According to RPBE, Ag solute at the Σ5(210)[001] STGB in bcc W (1 solute atom per 0.90 nm²) (remark: only its sign in r2SCAN was checked against measurements) has a change in ideal work of separation per segregant atom, Rice-Wang thermodynamic model, segregant remaining at its as-fractured site (negative if embrittling) of -0.50 eV.
According to ωB97M-V/SMD//B3LYP-D4, intermediate, acid hydrolysis of Ge-O in Ge(OH)3-OGe(OH)3 by H3O⁺ (aq), GeO2 cluster model (no further explicit waters, etchant at 1 mol/L, associative path; at this point: adduct) has a Wiberg bond order (WBO) of the germanium–oxygen bond to the leaving group of 0.40, an intrinsic atomic orbital partial charge on the central germanium atom of 1.78 e and an IAO charge on the leaving O of -0.77 e.
At the r²SCAN level, Co on Zr's site in PbZrO3 [Pbam] (remark: this charge state isn't settled) shows a r_min(Co–O), charge state q = +6 of 1.84 Å, a Δr(Co) from the lattice site, q = +6 of 0.23 Å, a r_min(Co–O), charge state q = +1 of 1.75 Å, a Δr(Co) from the lattice site, q = +1 of 0.11 Å, a r_min(Co–O), charge state q = 0 of 1.87 Å and a Δr(Co) from the lattice site, q = 0 of 0.08 Å.
At the r²SCAN level, an O atom (bonded to 1 In, 1 Ga and 2 Zn; 3.52 Å from the defect) at interstitial H (charge -1; as a hydroxyl; nearest metals In at 2.6 Å, In at 2.6 Å, Zn at 2.8 Å, In at 2.9 Å and Zn at 3.1 Å) in In-Ga-Zn oxide (amorphous, 2:1:2 metal atomic ratio) (remark: not checked against measurements; a learned potential made the glass; it may ionize in a larger cell; metals trap two of the electrons, and in HSE06 such forms are almost never as stable as charge +1; without the cell's charged background, about 0.2 eV higher per unit of positive charge; with the core hole its sign may differ) shows an initial-state contribution to the O 1s binding energy shift from the average over O atoms in the defect-free film of -0.12 eV and an O 1s binding energy shift in the initial-state approximation, relative to the same atom without the defect of -0.19 eV.
At the HSE06-D3(BJ)//r2SCAN+rVV10 level, the etch step (*O)3Si(OCH3) + HF(g) + HF(g) → (*O)2SiF(OCH3) + *OH + HF(g) (HF breaking the Si-O back bond, with a second HF as the proton's relay) on α-cristobalite SiO2(101) surface with 4.9 OCH3 groups per nm² (simulation box with 1.63 nm² in-plane area) (remark: r2SCAN+rVV10 missed its lab check on barriers) shows an energy barrier from the adsorbed reactants to the transition state of 1.32 eV, an E(TS) − E(separated reactants) of 0.40 eV and a reverse barrier from the adsorbed products of 0.26 eV.
At the RPBE//rev-vdW-DF2 level, the elementary step CH2CCHC* + * → CHCCHC* + H* on Ir(100) (remark: not checked against measurements) shows a ΔE of reaction with adsorbates at infinite separation of -0.55 eV.
According to LAK on r2SCAN geometries, an O atom (bonded to 3 In; to 4 In without the defect; 3.67 Å from the defect) at interstitial H (charge -1; as a hydroxyl; nearest metals Ga at 2.4 Å, In at 2.7 Å, In at 2.7 Å, In at 2.9 Å and In at 3.1 Å) in amorphous In-Ga-Zn oxide (In:Ga:Zn = 4:1:1) (remark: such values missed their lab check; a learned potential made the glass; metals trap two of the electrons, and in HSE06 such forms are almost never as stable as charge +1; includes a lasting rearrangement of the glass) has a ¹⁷O quadrupolar coupling constant C_Q of 3.33 MHz.
According to rev-vdW-DF2, the elementary step Rh(hfac)(CO)2* → Rh(CF3C(O)CC(CF3)O)(CO)2* + H* on Si-precovered Rh(111) (10.2 Si/nm²) (1.57 nm² cell, hfac: hexafluoroacetylacetonate) (remark: this method missed its lab check on clean surfaces' barriers; the barrier may be too high, as the path starts above the reactants' lowest state; the surface itself rearranges) has an apparent activation energy relative to the gas-phase reactant of -2.27 eV.
According to HSE06 on r2SCAN geometries, InGaZnO4 (R3m) with Lu on 11.1% of the Zn sites (1.4×10²¹ cm⁻³) (crystal with Ga and Zn in separate layers, periodic array of neutral dopants, at the undoped r2SCAN lattice, no spin-orbit coupling) (remark: this method missed its lab check) has a c-axis electron conductivity mass of the pristine host under equivalent rigid-band n-type doping of 0.534 mₑ and a Drude effective mass transverse to the c axis of the dopant-free host with the same number of electrons in rigid bands of 0.424 mₑ.
At the r2SCAN ΔSCF on HSE06 geometries level, an O atom (bonded to 3 Al at 1.79 to 1.94 Å; 4.3 Å from the defect's centre; 4.4 Å into the amorphous Al2O3 from the other interface) at an O vacancy (charge +2; 3.3 Å into the amorphous Al2O3 from the interface) in a stack of a-Al2O3/a-In3GaZn2O8 stack (remark: atoms' shifts narrowly missed their lab check; one small model of the interface; includes a wider rearrangement of the stack) shows an O 1s core-electron binding energy shift (ΔCEBE), zeroed at the interior average of the amorphous Al2O3 film without the defect of 0.97 eV.
According to r²SCAN, a dangling bond on a Si atom bonded to three N, with H added, near the interface of Si3N4 on the polar orientations of GaN (1.0 Å inside the a-Si3N4 layer, measured from interface 2 with the N-face (000-1) of GaN) (remark: one site in one model; a lower structure may be missing; a form with H as a separate proton is probably lower; not checked against measurements) has a H passivation (binding) energy vs. interstitial H at 1.8 Å depth in amorphous Si3N4, E_F − E_V = 0 in GaN, positive if bound of -3.62 eV and a H binding energy, E_F at the center of the GaN band gap, reference interstitial H 1.8 Å into amorphous Si3N4, positive when bound of -1.26 eV.
According to BEEF-vdW on rev-vdW-DF2 geometries, an ordered monolayer of the sulfonic acid C10H5F17O3S (R-SO3H → RSO3* + H*, R = 1H,1H,2H,2H-perfluorodecyl, H* on a surface anion) on bare (010) facet of the β polymorph of Ga2O3 (grafting density 1.46 molecules/nm², 1 per simulation cell) (remark: this kind of calculation missed its lab check; such changes were mostly too negative) has a ΔWF upon coating (vacuum-level offset, band bending not included) of -0.17 eV.
At the RPBE//rev-vdW-DF2 level, SiH3N(CH3)2 adsorbed on Ru/Si-terminated CsCl-type RuSi(110) precovered with 2.1 tmm per nm² (0.97 nm² cell, tmm: trimethylenemethane) (remark: the same calculation in rev-vdW-DF2 missed its lab check on clean surfaces; an adsorbed state may be short-lived; it may split as it lands) shows an adsorption energy (negative values indicate binding) of -0.64 eV and a coverage-induced change in adsorption energy from the clean surface (positive if weaker) of 0.25 eV.
According to HSE, Co_{Sn} in cassiterite (SnO2) (charge 0, spin 1/2, about D2h symmetry, nucleus: Sn with 6 O at 2.04 to 2.11 Å, 3.66 Å from the atom with the most spin, mean of 4 alike) has a Voronoi spin population of the atom of 0.000 electrons and a d-orbital spin population in the atom's PAW sphere of -0.001 electrons.
At the finite-field PBEsol level, those unreacted O-H bonds that were held in place (17 per cell) around the step O-HfCl3* + H2O → O-HfCl2(OH)* + HCl (earlier: HfCl4 binds at O-H and loses Cl as HCl) on hydroxylated alpha-Al2O3 (0001) carrying 15.3 × 10¹⁴ bridging OH/cm² (computational cell 1.4 nm² in area) (remark: not checked against measurements; each bond is taken as a local mode) shows a total IR int. of their str. modes (before step, out-of-plane E-field) of 323 km/mol.
At the HSE06 on r2SCAN geometries level, an O atom (bonded to 4 Zn; 3.87 Å from the defect) at an O vacancy (charge 0; the missing O was bonded to 1 Ga and 3 Zn; nearest metals Zn at 1.5 Å, Ga at 1.7 Å, Zn at 2.2 Å, Zn at 2.2 Å and Zn at 3.3 Å) in amorphous Ga-Zn oxide (Ga:Zn = 1:2) (remark: such values missed their lab check; a learned potential made the glass) shows a ¹⁷O quadrupolar coupling constant C_Q of 3.75 MHz.